Computed values

| crystal | space group | theory | formation energy [eV per atom] |
|---|---|---|---|
| orthorhombic Cs2PbMgBr6 | Pmm2 | DFT (LDA) | -1.70 |
| rhombohedral In2Ga2NAs3 | R3m | PET-OMat-S (machine-learned potential) | -0.13 |
| GdPdAl3 | Cmmm | PBE+U | -0.51 |
| monoclinic InGa5P6 | Cm | DFT-r2SCAN | -0.49 |